Simulation summary

formula & space group & case & functional & remark & result \\
\hline
rhombohedral InAl₃P₂As₂ & R3m & -0.75% equibiaxial strain in (0001) & DFT-PBEsol & - & V/N 22.6 A^3/atom \\
trigonal Al₂AsSb & P3m1 & - & WC & without LO-TO splitting & highest-frequency Γ mode without LO–TO splitting 356 cm-1 \\